First-principles data

Compound & System & Method & Remark & Result \\
\hline
gas-phase ion-pair formation e⁻ + Sn(iPr)(NMe2)3 → Sn(iPr)(NMe2)2⁻ + NMe2⁺ (rearranged) + e⁻ & - & PBE0-D3(BJ)//ωB97X-D3(BJ) & not checked against measurements & thermochemical threshold at 0 K 6.34 eV \\
zinc and silicon co-doped GaN, hexagonal BN-like polymorph with planarity enforced, 16.7% and 16.7% of cation sites respectively & epitaxially strained to the (0001) plane of the wurtzite phase at -2% biaxial strain, single Ga₃₂Zn₈Si₈N₄₈ SQS & r2SCAN+rVV10 & the same calculation in HSE06 missed its lab check & calculated bandgap (counting any defect levels) 1.79 eV \\